First-principles data

At the hybrid DFT (HSE06) level, a (10-10)-oriented V<sub>2</sub>W<sub>7</sub> surface in P-3m1, no. 164 (15.2 Å film) (remark: doubtful: it includes the strain energy of another functional's geometry) shows a surface formation energy of 3.82 J/m^2.
According to DFT (LDA), a (11-20)-oriented Ge<sub>2</sub>Te<sub>3</sub> surface in R-3m, no. 166 (6.1 Å film) (remark: doubtful: it includes the strain energy of another functional's geometry) has a surface formation energy of 0.50 J/m^2.
According to vdW-DF-cx, a (0 0 1)-oriented Ti<sub>2</sub>Au surface in I4/mmm, no. 139 (22.3 Å film) has a surface formation energy of 3.02 J/m^2.
At the DFT (r2SCAN) level, a (0 1 0)-oriented TlCuTiTe<sub>3</sub> surface in P2<sub>1</sub>/m, no. 11 (3.9 Å film) shows a surface formation energy of 0.20 J/m^2.
At the r2SCAN+SOC level, a (1 1 0)-oriented CaMgYZn surface in P4mm, no. 99 (10.1 Å film) (remark: doubtful: it includes the strain energy of another functional's geometry) shows a surface formation energy of 0.83 J/m^2.
According to HSE12s, the (110) surface of CoPtCuAl5 in P4mm (10.0 Å film) (remark: doubtful: it includes the strain energy of another functional's geometry) has a surface formation energy of 1.24 J/m^2.
According to PET-OMat-S (machine-learned potential), a (1 1 0)-oriented HfZr<sub>4</sub>Ag surface in P4/mmm, no. 123 (4.4 Å film) has a surface formation energy of 1.29 J/m^2.
At the DFT-PBEsol level, a (10-11)-oriented Sc<sub>3</sub>Zr<sub>2</sub>N<sub>4</sub> surface in R-3m, no. 166 (5.5 Å film) shows a surface formation energy of 2.73 J/m^2.
At the HISS level, a (1 0 0)-oriented Sc<sub>2</sub>Ti<sub>2</sub>Sn<sub>2</sub>O surface in I4/mmm, no. 139 (4.1 Å film) (remark: doubtful: it includes the strain energy of another functional's geometry) shows a surface formation energy of 1.34 J/m^2.
According to optB88-vdW, the (001) surface of CaAg4P2 in P42/mnm (6.1 Å film) (remark: doubtful: it includes the strain energy of another functional's geometry) has a surface formation energy of 1.02 J/m^2.
According to DFT (LDA), a (1 0 1)-oriented CaRhBi<sub>2</sub> surface in P4/nmm, no. 129 (8.2 Å film) (remark: doubtful: it includes the strain energy of another functional's geometry) has a surface formation energy of 0.67 J/m^2.
According to DFT-PBEsol, a (1 0 0)-oriented WPt<sub>2</sub>Ni surface in I4/mmm, no. 139 (5.7 Å film) has a surface formation energy of 2.95 J/m^2.
At the DFT-PBEsol level, a (0 1 0)-oriented MnTiVS<sub>4</sub> surface in Cm, no. 8 (6.5 Å film) (remark: doubtful) shows a surface formation energy of 0.90 J/m^2.
According to DFT (r2SCAN), a (1 1 0)-oriented Sc<sub>3</sub>Zr surface in P4/mmm, no. 123 (9.0 Å film) has a surface formation energy of 1.26 J/m^2.
At the DFT-PBEsol level, a (1 0 0)-oriented Hg<sub>3</sub>ZnTe<sub>4</sub> surface in I-42m, no. 121 (12.8 Å film) shows a surface formation energy of 0.43 J/m^2.
At the DFT-PBEsol level, a (0 1 0)-oriented Ru<sub>2</sub>CuAl<sub>3</sub> surface in Cmmm, no. 65 (18.7 Å film) shows a surface formation energy of 2.23 J/m^2.
According to DFT (r2SCAN), a (1 0 1)-oriented Ir<sub>4</sub>Al surface in I4/m, no. 87 (9.7 Å film) has a surface formation energy of 2.91 J/m^2.
According to DFT-PBEsol, a (0 1 0)-oriented La<sub>3</sub>Au<sub>2</sub>Si<sub>4</sub> surface in C2/m, no. 12 (6.4 Å film) has a surface formation energy of 1.33 J/m^2.
At the PET-OMat-S (machine-learned potential) level, a (0 0 1)-oriented Pd<sub>6</sub>Al<sub>5</sub> surface in Immm, no. 71 (12.9 Å film) shows a surface formation energy of 1.19 J/m^2.
At the N12 level, the (010) surface of PbCd3S4 in Cm (10.5 Å film) (remark: doubtful: it includes the strain energy of another functional's geometry) shows a surface formation energy of 0.21 J/m^2.
At the r2SCAN+SOC level, a (10-10)-oriented Zn<sub>3</sub>S<sub>2</sub>Se surface in P31m, no. 157 (11.5 Å film) (remark: doubtful: it includes the strain energy of another functional's geometry) shows a surface formation energy of 0.42 J/m^2.
According to DFT (r2SCAN), a (0 0 1)-oriented Ti<sub>2</sub>RhS<sub>4</sub> surface in C2/m, no. 12 (10.4 Å film) has a surface formation energy of 1.63 J/m^2.
At the r2SCAN+SOC level, a (10-10)-oriented CaAu<sub>2</sub>In surface in P6<sub>3</sub>/mmc, no. 194 (4.1 Å film) (remark: doubtful: it includes the strain energy of another functional's geometry) shows a surface formation energy of 1.04 J/m^2.
According to rev-vdW-DF2, a (1 1 0)-oriented MgPtIn surface in I4mm, no. 107 (14.7 Å film) (remark: doubtful: it includes the strain energy of another functional's geometry) has a surface formation energy of 0.87 J/m^2.
According to DFT (r2SCAN), a (10-10)-oriented V<sub>5</sub>Cr surface in P6<sub>3</sub>/mmc, no. 194 (12.8 Å film) has a surface formation energy of 2.78 J/m^2.
At the SevenNet-0 (machine-learned potential) level, a (10-11)-oriented Cu<sub>6</sub>Zn surface in R-3, no. 148 (4.2 Å film) shows a surface formation energy of 1.58 J/m^2.
According to r2SCAN+SOC, a (1 0 0)-oriented Rb<sub>2</sub>NaHgF<sub>6</sub> surface in I4/m, no. 87 (6.1 Å film) (remark: doubtful: it includes the strain energy of another functional's geometry) has a surface formation energy of 0.37 J/m^2.
At the DFT-PBEsol level, the (10-10) surface of Sc4RhAu2Ag in R-3m (5.4 Å film) shows a surface formation energy of 1.43 J/m^2.
At the HISS level, the (100) surface of K2LiScCl6 in I4/m (13.8 Å film) (remark: doubtful: it includes the strain energy of another functional's geometry) shows a surface formation energy of 0.28 J/m^2.
According to WC, a (1 0 0)-oriented VWMoGe<sub>6</sub> surface in Fmm2, no. 42 (9.3 Å film) (remark: doubtful: it includes the strain energy of another functional's geometry) has a surface formation energy of 1.88 J/m^2.
According to DFT-PBEsol, a (1 1 0)-oriented V<sub>2</sub>MoPd surface in P4/mmm, no. 123 (10.8 Å film) has a surface formation energy of 2.41 J/m^2.
According to vdW-DF-cx, a (10-11)-oriented Al surface in R-3m, no. 166 (12.2 Å film) (remark: doubtful: it includes the strain energy of another functional's geometry) has a surface formation energy of 1.10 J/m^2. As measured, Al (fcc, Fm-3m) has a mean surface energy of 1.1 J/m².